Simulation summary

rVV10 predicts that C6N6S3 (P21) (at 2 GPa) has a hole mass (harmonic mean over directions) of 2.663 m_e.